Simulation summary

Crystal	Space group	Case	Theory	Remark	Result
rhombohedral FeNiO$_{2}$	R$\bar{3}$m	-	PBE	doubtful	density of electronic states g(E) within roughly 0.4 eV on either side of the Fermi level 1.431 states/eV per atom; spin polarization ratio near the Fermi energy -36.59 %
hexagonal ordered Ge$_{1.5}$Si$_{1.5}$N$_{4}$	P$\bar{6}$	+2% uniaxial strain along [0001]	PBEsol	-	electron effective mass m* 0.36 m₀